1. orthorhombic NiMnSb2O8 [Cmmm]: PBEsol+DMFT largest lasting moment of a d shell in the paramagnet 2.980 μB, largest instantaneous moment of a d shell 3.145 μB
2. tetragonal erbium cobalt carbide (ErCoC) [P4_2/mmc], uniaxial [100] strain of -0.8%: PBEsol+DMFT largest lasting moment of a d shell in the paramagnet 0.611 μB, largest instantaneous moment of a d shell 1.533 μB, mass enhancement of the quasiparticles 2.117
3. monoclinic Fe3Ag5CoNi intermetallic [Pm]: PBEsol+DMFT largest lasting moment of a d shell in the paramagnet 2.673 μB, largest instantaneous moment of a d shell 2.802 μB
4. cubic MnFe15 intermetallic [Pm-3m]: PBEsol+DMFT largest lasting moment of a d shell in the paramagnet 3.063 μB, largest instantaneous moment of a d shell 3.366 μB